Calculated properties

compound; space group; functional; remark; energy relative to the Cmcm order [meV/atom]
BaCaZnSe3; Cm, monoclinic; BLYP+D3; doubtful: it includes the strain energy of another functional's geometry; 101.9